{"formula": "FeCo2Ni", "sg": "R3m", "case": "(11-20) surface, 7.4 Å film", "xc": "DFT (PBEsol)", "density of states within about 0.2 eV of the Fermi level [states/eV per atom]": 1.091, "spin polarisation near the Fermi level [%]": -66.72, "largest spin moment on one atom [μB]": 2.919}
{"formula": "HfPt₂Cu", "sg": "I4/mmm", "xc": "DFT (r2SCAN)", "density of states within about 0.2 eV of the Fermi level [states/eV per atom]": 0.346, "mean Fermi velocity [10⁵ m/s]": 6.162}
{"formula": "HfTa₅Mn₆", "sg": "Cmmm", "case": "(010) face, slab thickness = 12.9 Å", "xc": "DFT (PBEsol)", "density of states within about 0.2 eV of the Fermi level [states/eV per atom]": 0.739, "spin polarisation near the Fermi level [%]": -10.75, "largest spin moment on one atom [μB]": 1.523}
{"formula": "Ir2CoPt", "sg": "R3m", "case": "(11-20) surface, 5.4 Å film", "xc": "DFT (PBEsol)", "density of states within about 0.2 eV of the Fermi level [states/eV per atom]": 1.428, "spin polarisation near the Fermi level [%]": -12.76, "largest spin moment on one atom [μB]": 1.894}
{"formula": "Fe3RhCo2", "sg": "P4/mmm", "case": "(110) surface, 6.0 Å film", "xc": "hybrid DFT (HSE06)", "density of states within about 0.2 eV of the Fermi level [states/eV per atom]": 0.355, "spin polarisation near the Fermi level [%]": -55.65, "largest spin moment on one atom [μB]": 3.506}
{"formula": "Ti₃Fe₄Ga", "sg": "P4/mmm", "xc": "DFT (r2SCAN)", "density of states within about 0.2 eV of the Fermi level [states/eV per atom]": 0.422}
{"formula": "C14 Laves phase ScTc₂", "sg": "P6₃/mmc", "case": "(101̄0) face, slab thickness = 9.0 Å", "xc": "DFT (LDA)", "density of states within about 0.2 eV of the Fermi level [states/eV per atom]": 0.886}
{"formula": "Ti₄Ta₄W₃", "sg": "C2/m", "case": "(110) face, slab thickness = 8.9 Å", "xc": "DFT (PBEsol)", "density of states within about 0.2 eV of the Fermi level [states/eV per atom]": 1.287}
{"formula": "Pd₅Au", "sg": "C2/m", "case": "(100) face, slab thickness = 6.8 Å", "xc": "HSE12", "density of states within about 0.2 eV of the Fermi level [states/eV per atom]": 0.812}
{"formula": "Cu3Sn2Bi", "sg": "P63/mmc", "case": "(10-10) surface, 10.9 Å film", "xc": "hybrid DFT (HSE06)", "remark": "doubtful", "density of states within about 0.2 eV of the Fermi level [states/eV per atom]": 0.303}
{"formula": "Sc₆IrSb₂", "sg": "P6̄2m", "xc": "DFT (PBEsol)", "density of states within about 0.2 eV of the Fermi level [states/eV per atom]": 1.218, "shear modulus (Hill average) [GPa]": 39.52, "Young's modulus (Hill average) [GPa]": 102.7, "elastic constant C11 [GPa]": 132.4, "elastic constant C12 [GPa]": 74.13, "elastic constant C13 [GPa]": 60.63}
{"formula": "CaLa₂Pd₂", "sg": "P4/mbm", "case": "(100) face, slab thickness = 11.9 Å", "xc": "WC", "density of states within about 0.2 eV of the Fermi level [states/eV per atom]": 0.970}
{"formula": "TiAl", "sg": "I4₁/amd", "case": "(001) face, slab thickness = 8.7 Å", "xc": "DFT (PBEsol)", "density of states within about 0.2 eV of the Fermi level [states/eV per atom]": 0.922}
{"formula": "Ge₂SbTe₄", "sg": "C2/m", "xc": "DFT (PBEsol)", "density of states within about 0.2 eV of the Fermi level [states/eV per atom]": 0.387, "shear modulus (Hill average) [GPa]": 15.38, "Young's modulus (Hill average) [GPa]": 40.66, "Poisson's ratio (Hill average)": 0.322, "longitudinal speed of sound in a polycrystal [km/s]": 3.059, "transverse speed of sound in a polycrystal [km/s]": 1.567}
{"formula": "Ni₂AlP", "sg": "P2₁/c", "case": "(010) face, slab thickness = 8.2 Å", "xc": "HISS", "density of states within about 0.2 eV of the Fermi level [states/eV per atom]": 0.246}
{"formula": "Sr₂RhCuO₆", "case": "(100)-cut slab, approximately 10 Å thick, with S on the outermost O sites", "xc": "DFT (r2SCAN)", "density of states within about 0.2 eV of the Fermi level [states/eV per atom]": 0.337, "spin polarisation near the Fermi level [%]": -32.30, "largest spin moment on one atom [μB]": 1.053}
{"formula": "BaCaZn", "sg": "P4/mmm", "case": "(110) face, slab thickness = 8.2 Å", "xc": "DFT (PBEsol)", "remark": "doubtful", "density of states within about 0.2 eV of the Fermi level [states/eV per atom]": 1.065}
{"formula": "Ni2AuGa", "case": "(100) film, about 9 Å thick (on the ordered crystal's own axes), with Pd for the outermost Ni", "xc": "DFT (PBEsol)", "density of states within about 0.2 eV of the Fermi level [states/eV per atom]": 0.492}
{"formula": "AuCu", "sg": "I4₁/amd", "case": "(100) face, slab thickness = 11.3 Å", "xc": "hybrid DFT (HSE06)", "remark": "doubtful", "density of states within about 0.2 eV of the Fermi level [states/eV per atom]": 0.267}
{"formula": "Pt₂Pd₃Cu", "sg": "P4/mmm", "case": "(110) face, slab thickness = 3.9 Å", "xc": "HSEsol", "remark": "doubtful", "density of states within about 0.2 eV of the Fermi level [states/eV per atom]": 0.642}
{"formula": "NbW₂Mo", "sg": "F4̄3m", "case": "(110) face, slab thickness = 6.7 Å", "xc": "HSE12", "density of states within about 0.2 eV of the Fermi level [states/eV per atom]": 0.721}
{"formula": "Ca₂YAg", "sg": "P4mm", "case": "(110) face, slab thickness = 5.2 Å", "xc": "r²SCAN+SOC", "density of states within about 0.2 eV of the Fermi level [states/eV per atom]": 0.906}
{"formula": "In4Bi", "sg": "C2/m", "case": "(001) surface, 5.5 Å film", "xc": "DFT (LDA)", "remark": "doubtful", "density of states within about 0.2 eV of the Fermi level [states/eV per atom]": 0.417}
{"formula": "Mo₂Rh₂Pt₅", "sg": "C2/m", "xc": "DFT (PBEsol)", "density of states within about 0.2 eV of the Fermi level [states/eV per atom]": 0.866, "shear modulus (Hill average) [GPa]": 139.0, "Young's modulus (Hill average) [GPa]": 360.9, "Poisson's ratio (Hill average)": 0.298, "longitudinal speed of sound in a polycrystal [km/s]": 5.281, "transverse speed of sound in a polycrystal [km/s]": 2.831}